Computed values

Compound & Symmetry & Theory & Result \\
\hline
CsCuHg2Se3 & Ama2 & r2SCAN+rVV10 & relative mass taken up as O$_{2}$ in the first step 0.8 % \\
MgCu & Pm-3m & r²SCAN & rigidity modulus 42 GPa; Young's modulus of elasticity 106 GPa \\
Ba$_{2}$MnPoO$_{6}$ & Fm$\bar{3}$m & r²SCAN & μ_0M (r2SCAN) 0.00 T \\
Tl$_{3}$(SeO$_{4}$)F & P$\bar{4}$3m & HSE & calculated energy band gap 3.68 eV \\
Hf5Ni12 & I-4m2 & r²SCAN & average volume per atom 13.8 Å³ per atom \\
KMn$_{4}$AsSe$_{3}$ & Amm2 & r2SCAN with spin-orbit coupling in second variation & r2SCAN magnetic anisotropy constant K 0.72 MJ/m³; E$_{MAE}$/magnetic atom (r2SCAN) 0.267 meV; r2SCAN m$_{orb}$ at the site with the largest local moment 0.015 μB \\
Li$_{23}$Mn$_{11}$SbO$_{36}$ & C2 & r2SCAN+U & average volume per atom 8.4 Å³ per atom \\
BaCaBe$_{4}$N$_{4}$ & P4/mcc & r2SCAN+rVV10 & net spin moment 0.00 μ_B/atom \\